Simulation summary

Calculations on the (0001) surface of Hf3V2Ge3 (hafnium vanadium germanide) (P63/mcm) with r2SCAN (remark: on (0001), N next to Hf and V, H to Hf) yield a barrier to splitting adsorbed NH3 in r2SCAN of 0.57 eV, a transition-state energy for splitting NH3 in r2SCAN of -0.462 eV and an energy of NH3's fragments side by side in r2SCAN of -3.11 eV.
With r2SCAN, we obtain for the (001) surface of TaP (tantalum phosphide) (I41md) (remark: on the Ta side of (001), nearest to Ta) a barrier to splitting adsorbed NH3 in r2SCAN of 0.46 eV, a transition-state energy for splitting NH3 in r2SCAN of -1.02 eV and an energy of NH3's fragments side by side in r2SCAN of -3.08 eV.
Calculations on the (01-15) surface of ScZr2N2 (scandium zirconium nitride) (R-3m) with r2SCAN (remark: on (01−15), nearest to Zr) yield a barrier to splitting adsorbed NH3 in r2SCAN of 0.55 eV, a transition-state energy for splitting NH3 in r2SCAN of -0.258 eV and an energy of NH3's fragments side by side in r2SCAN of -3.32 eV.
Calculations on the (001) surface of ZrTiB2 (zirconium titanium boride) (Amm2) with r2SCAN (remark: on the Ti side of (001), N next to Ti, H to B and Ti) yield a barrier to splitting adsorbed NH3 in r2SCAN of 0.72 eV, a transition-state energy for splitting NH3 in r2SCAN of -0.318 eV and an energy of NH3's fragments side by side in r2SCAN of -2.06 eV.